m-zirconium dioxide, F–H complex (F_{O}–H_{i}), charge +1, spin 1/2, on the O site with 3 Zr at a mean 2.09 Å, about C1 symmetry, nucleus: Zr with 7 O at 2.05 to 2.25 Å, 3.34 Å from the atom with the most spin / r2SCAN on HSE06 geometries (remark: not checked against measurements; this charge is never the stable one) / e²qQ/h (⁹¹Zr) -30.7 MHz